DFT results

## SrMg3Cu8 in P3m1, Mn on the Cu site (Mn_Cu) (next to 6 Cu, 3 Mg and 3 Sr), substituted fraction x = 1/24
DFT-PBEsol results
DOS within ~0.4 eV of E_F: 0.403 states/eV per atom
spin polarization near the Fermi level: -9.91 %
total spin moment per cell: 3.885 Bohr magnetons
maximum site-projected spin moment: 3.570 Bohr magnetons

## rock-salt titanium(IV) carbide in Fm-3m, Na on the Ti site (Na_Ti), substituted fraction x = 1/16
MVS results
DOS within ~0.4 eV of E_F: 0.240 states/eV per atom

## Ta4CrMo5C4N6 in P3m1, pair in the far arrangement
MS2 results
DOS within ~0.4 eV of E_F: 0.263 states/eV per atom

## MgLa2Sn9 in P4/mmm, Ga on the Sn site (Ga_Sn) (site 3 of 4), substituted fraction x = 1/18
DFT-PBEsol results
DOS within ~0.4 eV of E_F: 0.504 states/eV per atom